DFT results

Task: estimate the r2SCAN+U result for monoclinic LaV(PO4)2 (C2, no. 5).
Answer: elastic stiffness C46 -10.1 GPa

Q: What does r²SCAN give for hexagonal ScHf5 (P-62m, no. 189)?
A: The theoretical E_gap with SO coupling is 0.00 eV.

Task: estimate the r²SCAN result for monoclinic HfNbAu6 (C2/m, no. 12).
Answer: intensity reflection coefficient at 450 nm 43 %, intensity reflection coefficient at 550 nm 47 %, intensity reflection coefficient at 633 nm 51 % and intensity reflection coefficient at 650 nm 52 %

Q: What does r2SCAN shifted to the HSE06 gap give for monoclinic BaSrBi2O6 (P21, no. 4)?
A: The n_∞ is 2.52, the ε_inf is 6.35, the refractive index at 589 nm is 4.46, the optical birefringence (λ → ∞) is 0.062, the birefringence value (Δn) at λ = 589 nm is 0.678 and the optical absorption edge at 1 μm⁻¹ (direct transitions only) is 1.99 eV.

Task: estimate the HSE06 result for tetragonal Ag2InSbSe4 (I-4m2, no. 119).
Answer: theoretical E_gap with SO coupling 0.00 eV

Task: estimate the r2SCAN+rVV10 result for monoclinic K3Ag3Ta2Se8 (C2/c, no. 15).
Answer: average Bader volume per K atom 22.7 Å³, average Bader volume per Ag atom 23.2 Å³, average Bader volume per Ta atom 15.3 Å³ and average Bader volume per Se atom 37.2 Å³

Task: estimate the r²SCAN result for tetragonal Pt5AlGe (P4/mmm, no. 123).
Answer: ⟨q_Bader⟩(Pt) -0.59 e, ⟨q_Bader⟩(Al) 2.21 e and ⟨q_Bader⟩(Ge) 0.76 e

Task: estimate the r²SCAN result for monoclinic Zn2InVO6 (C2/c, no. 15).
Answer: theoretical lowest direct bandgap 2.87 eV